Calculations on a 2D sheet of ordered Sn0.75Ge0.25S1.25Se0.75 with rSCAN (remark: doubtful) yield an ionization potential of 6.34 eV.

Calculations on a neutral P interstitial in AlIn3P4 (P-43m) (32-atom cell, from the pure elements) with MACE-MPA-0 (machine-learned potential) yield a formation energy E_f of 2.24 eV.

With HSE06, we obtain for a (11-20)-oriented slab of KCaCO3F (~8 Å thick) an ionization potential of 7.04 eV.

With PBE, we obtain for L12 PdPt3 a bulk modulus K of 230 GPa.

With PBEsol, we obtain for orthorhombic Au-In-Ag-Sn compound Au2In4AgSn3 (Amm2) (remark: doubtful: the cell and its end members may not have kept one structure) a formation energy referenced to the Fmm2 phases of AuIn2Sn2 and AuIn2Ag2 of 29.94 meV per atom.

Calculations on Fe2CoNi (P4/mmm) with LDA yield a cell length a of 2.414 Å, a length of lattice vector c of 6.888 Å, a calculated density of 9.490 g/cm³, a mean nearest-neighbour (NN) spacing of 2.404 Å and a minimum interatomic distance of 2.400 Å.

Calculations on Al5PAs4 (R3m) with PBE+D3 (remark: doubtful: it includes the strain energy of another functional's geometry) yield an enthalpy of formation of -0.53 eV/atom.

With PBE+D3(BJ), we obtain for a 2D sheet of rhombohedral ordered In0.5Ga0.5S (R3m) (2 layers thick) a cleavage energy of 0.30 J/m2.

With LDA, we obtain for the trigonal ordered ZnSe0.5Te0.5(11-20) surface (P3m1) (film thickness 4.1 Å) an ionization potential of 5.84 eV.

Calculations on C substituting for N in willemite-II Si3N4 (1 out of 16) with PBEsol yield an energy of substitution of 3.35 eV.

With PET-MAD-S 1.6 (machine-learned potential), we obtain for cubic GaSb a cell volume per atom of 28.9 Å³/atom.

Calculations on rhombohedral In6WO12 (indium tungsten oxide) (R-3) with WC (remark: doubtful: it includes the strain energy of another functional's geometry) yield an enthalpy of formation of -1.75 eV/atom.

With PBE, we obtain for the (110) surface of β-Sn (I41/amd) (4.1 Å film) a work function Φ of 4.43 eV. Measurements on Sn (I41/amd) find a work function of 4.28 eV (photoelectric).

Calculations on the (11-20) facet of rhombohedral AgInTe2 (silver indium telluride) (R3m) (film thickness 4.7 Å) with PBE yield an electron affinity χ of 3.93 eV.

Calculations on P substituting for O (next to 2 Zr) in orthorhombic ordered Zr0.5Ti0.5O2 (Pmc21) (6.25% P-doped) with PBE yield a net magnetic moment of the simulation cell (spin only) of 1.001 μ_B and a maximum atom-resolved spin moment of 0.339 μ_B.

With PBE, we obtain for a neutral Ge vacancy defect in tetragonal WGeSi (I4mm) (27 atoms/cell) an electronic DOS in a window of about ±0.4 eV centered on the Fermi energy of 0.335 states/eV per atom.

Calculations on S substituting for As (site 2 of 3) in monoclinic Ga2Al2As3Bi (Pm) (1 out of 12) with PBE yield a cell length a of 7.252 Å, a lattice parameter b of 4.199 Å, a length of lattice vector c of 7.254 Å, an average distance from the dopant site to its 4 nearest neighbors of 2.571 Å and a relative change in volume per atom of 0.451 %.

With PBEsol, we obtain for As substituting for N (site 1 of 2) in trigonal TaNbN (tantalum niobium nitride) (P31m) (1 out of 9) an energy of substitution of 5.49 eV.

Calculations on a 2D sheet of monoclinic ordered Hf0.5Zr0.5SeTe (C2/m) (1-layer) with LDA yield a work function Φ of 5.15 eV.

With PBE, we obtain for rhombohedral Hf12AsS20Se3 (R3) (remark: doubtful: the moment doesn't fit the electron count, so bands are partly filled on this k-mesh) a calculated maximum gap around the Fermi energy of 0.607 eV and a calculated occupied-unoccupied gap of 0.000 eV.

Calculations on the (001) surface of LaNbO4 (I41/a) (11.5 Å film) with PBEsol yield an ionization potential of 6.89 eV.

With PBE, we obtain for the tetragonal Mo-Cu-Al compound MoCu2Al(110) surface (P4/mmm) (film thickness 5.9 Å) a work function Φ of 4.48 eV.

With PBEsol, we obtain for tetragonal Zn3F2Br4 (I4/mmm) an average high-frequency dielectric constant of 3.632 and a directionally averaged long-wavelength refractive index of 1.906.

With PBEsol, we obtain for the (001) surface of InScO3 (C2/m) (6.6 Å film) an ionization potential of 6.53 eV.

With MS2, we obtain for orthorhombic Sr-Ag compound SrAg2 (Imma) an electronic DOS in a window of about ±0.4 eV centered on the Fermi energy of 0.383 states/eV per atom.

With SevenNet-l3i5 (machine-learned potential), we obtain for the monoclinic Ba2Bi2O2Se3(010) surface (C2/m) (film thickness 6.2 Å) a surface energy of 0.57 J/m2.

With r2SCAN, we obtain for the B-phase VO2(001) surface (film thickness 6.2 Å) an electronic DOS in a window of about ±0.2 eV centered on the Fermi energy of 0.278 states/eV per atom, a spin polarization around the Fermi energy of 100 % and a maximum atom-resolved spin moment of 0.835 μ_B.

With PBEsol, we obtain for the orthorhombic Ta3Ge2Si4(001) surface (C222) (film thickness 19.9 Å) a surface energy of 2.63 J/m2.

With PW91, we obtain for the cubic Cs2GeCl6(111) surface (Fm-3m) (film thickness 5.9 Å) (remark: doubtful: it includes the strain energy of another functional's geometry) a surface energy of 0.05 J/m2.

With PET-OMat-S (machine-learned potential), we obtain for Ba2SbVO6 (Pm) (remark: doubtful: it relaxed to a cell whose proportions differ from the given one's by over 8%) a Hill shear modulus of 24.03 GPa, a Hill Young's modulus E_H of 64.04 GPa, a Poisson's ratio (Hill) of 0.333, a polycrystalline longitudinal sound velocity of 4.418 km s⁻¹, a shear sound speed (polycrystalline) of 2.212 km s⁻¹ and an elastic Debye temperature θ_D of 280.0 K.

With rev-vdW-DF2, we obtain for S substituting for Se (site 4 of 6) in monoclinic HfTaSe3Te (Pm) (1 out of 12) an electronic DOS in a window of about ±0.4 eV centered on the Fermi energy of 0.414 states/eV per atom.

With r2SCAN, we obtain for a neutral Se interstitial in hexagonal Li2CSe3 (P63/mcm) (36-atom simulation cell, with respect to the elemental phases) (remark: doubtful: it includes the strain energy of another functional's geometry) a formation energy E_f of 0.99 eV.